Simulation summary

Compound, Space group, Theory, Rigidity modulus [GPa], Modulus of elasticity in tension [GPa]
orthorhombic Pd4CuSb, Cmmm, r²SCAN, 30, 84